Calculated properties

- Ba3MnSn2O9 (P-3m1): r²SCAN highest spin moment of any atom 2.663 Bohr magnetons
- SrMg₂PtGa (I4mm), (100)-oriented surface, 4.4 Å film: r²SCAN E_surf 0.85 J/m²
- LuAgTe₂ (P4̄2₁m), (001)-oriented surface, 9.2 Å film: GGA-PBEsol E_surf 0.34 J/m²
- Mg₄Sn₃ (Immm), neutral Sn antisite on the Mg site (SnMg) (next to 7 Mg and 5 Sn), 35-atom cell: GGA-PBEsol density of states within about 0.4 eV of the Fermi energy 0.421 states/eV per atom
- Pd₂Al (Pnma), (100)-oriented surface, 8.1 Å film: WC workfunction 4.23 eV
- LiCl2 (P-1): LDA (remark: doubtful) theoretical largest gap near EF 2.719 eV
- Ag₂GaBS₄ (I4̄), (100)-oriented surface, 5.5 Å film: HSE average nearest-neighbor distance ⟨dNN⟩ 2.092 angstrom, slab thickness d between the centres of the outermost atoms 4.369 angstrom, minimum interatomic distance 1.896 angstrom
- NbRhNi2 (Pmmn), (001) surface, 4.6 Å film: LDA (remark: doubtful: it includes the strain energy of another functional's geometry) E_surf 2.94 J/m²
- BiAlB₂O₆ (C2): SevenNet-0 (machine-learned potential) ΔEf -2.35 eV/atom
- Rh₂MoO₆ (P4₂/mnm), (001)-oriented surface, 13.5 Å film: GGA-PBEsol workfunction 4.40 eV
- In₄Se₃S, free-standing 2D crystal: HSE theoretical E_gap 2.33 eV
- TiRhCuSn (F4̄3m), Zr at the Ti position (ZrTi), 1 in 8: revPBE0 theoretical largest gap near EF 0.880 eV, theoretical energy gap between occupied and unoccupied states 0.880 eV